HfNiSi in F-43m, at 16 GPa by DFT (PBE) → volume 15 Å3/atom
monoclinic ordered SnS1.75Se0.25 in #6, under uniaxial strain of +3% in the [100] direction, other dimensions fixed by PBE+D3(BJ) (remark: doubtful) → reciprocal of the direction-averaged inverse hole effective mass 0.672 m_e
tetragonal V6Cu2CO in #123 by MACE-MPA-0 (machine-learned potential) (remark: without LO-TO splitting) → maximum zone-center phonon frequency (no LO-TO splitting) 608 1/cm
ZnHgS2 in P-4m2, -0.75% uniaxial strain along [100] by Stillinger-Weber (force field) (remark: without LO-TO splitting) → maximum zone-center phonon frequency (no LO-TO splitting) 443 1/cm
rhombohedral ordered Mg0.5Cd0.5Se in #160 by DFT (PBE) → lowest zone-centre optic mode frequency (negative when imaginary) 29.21 1/cm
tetragonal AgO4I in #121, +1% (001) biaxial strain by vdW-DF → E(ε) − E(0) 0.844 meV per atom, ⟨σ_∥⟩ (tension positive) 0.583 GPa
Ti2TaNb2N5 in C2/m by SevenNet-l3i5 (machine-learned potential) → lowest zone-centre optic mode frequency (negative when imaginary) 71.24 1/cm
ordered W0.5Mo0.5S2, atomically thin sheet by DFT (PBE) → calculated minimum direct energy gap 1.715 eV
tetragonal B2NAs in #115 by DFT (r2SCAN) → volume 10 Å3/atom
rhombohedral ordered PbTe0.5S0.5 in #166, +3% (0001) biaxial strain, out-of-plane dimension fixed by DFT (r2SCAN) → calculated minimum direct energy gap 1.039 eV
trigonal Cu2SbBr in #156 by DFT (LDA) → E_f 0.0 eV per atom
cubic cesium calcium bromide by DFT (PBE) → calculated energy band gap 4.4 eV